Simulation summary

With r2SCAN, we obtain for GdMg$_2$Ni$_9$ (R-3m) a magnetic moment per atom of 0.32 μB per atom.
Calculations on omega-Hf with r2SCAN yield a magnetic moment per atom of 0.00 μB per atom.
With r2SCAN, we obtain for PbThF$_8$ (P-1) a magnetic moment per atom of 0.00 μB per atom.
Calculations on Ba$_3$ErRhO$_6$ (R-3c) with r2SCAN (remark: 4f moments left out) yield a magnetic moment per atom of 0.00 μB per atom.
With r2SCAN+rVV10, we obtain for Ba$_2$Zn (I4/mmm) a magnetic moment per atom of 0.00 μB per atom.
Calculations on NaPt$_3$B (Pm-3m) with r2SCAN+rVV10 yield a magnetic moment per atom of 0.00 μB per atom.
Calculations on Pt6AuSb (Fm-3m) with r2SCAN+rVV10 yield a magnetic moment per atom of 0.00 μB per atom.
Calculations on LiIrSe2 (P-3m1, no. 164) with r2SCAN+rVV10 yield a magnetic moment per atom of 0.00 μB per atom.
Calculations on Mg3TeO6 (R-3) with r2SCAN yield a magnetic moment per atom of 0.00 μB per atom.
Calculations on K$_2$TiF$_6$ (P-3m1) with r2SCAN yield a magnetic moment per atom of 0.00 μB per atom.
Calculations on NiAs-type NiSe with r2SCAN yield a magnetic moment per atom of 0.00 μB per atom.
Calculations on Ni$_6$Ge$_2$Si (P-62m) with r2SCAN yield a magnetic moment per atom of 0.00 μB per atom.
With PBE, we obtain for CaAu (Cmcm) a magnetic moment per atom of 0.00 μB per atom.
With r2SCAN, we obtain for La$_2$C$_2$Cl (Imma) a magnetic moment per atom of 0.00 μB per atom.
With LDA, we obtain for ZrAsP (P4/nmm) a magnetic moment per atom of 0.00 μB per atom.
With r2SCAN, we obtain for Na$_3$Mg$_2$SbO$_6$ (C2/m) a magnetic moment per atom of 0.00 μB per atom.
With r2SCAN, we obtain for BaNi3ZnGa (P-6m2) a magnetic moment per atom of 0.00 μB per atom.
With r2SCAN+rVV10, we obtain for CrCl$_2$ (C2/m) a magnetic moment per atom of 0.00 μB per atom.
With r2SCAN, we obtain for CuBe$_2$O$_2$F (R-3m) a magnetic moment per atom of 0.00 μB per atom.
With r2SCAN, we obtain for Li$_4$O(OH)$_2$ (C2/m) a magnetic moment per atom of 0.00 μB per atom.
Calculations on Rb$_2$Al$_2$As$_2$O$_7$ (P-3m1) with r2SCAN yield a magnetic moment per atom of 0.00 μB per atom.
Calculations on Heusler ScCu$_2$Al with r2SCAN+rVV10 yield a magnetic moment per atom of 0.00 μB per atom.
Calculations on K$_4$MoO$_5$ (P-1) with r2SCAN yield a magnetic moment per atom of 0.00 μB per atom.
Calculations on YScCu2 (Fm-3m) with PBE yield a magnetic moment per atom of 0.00 μB per atom.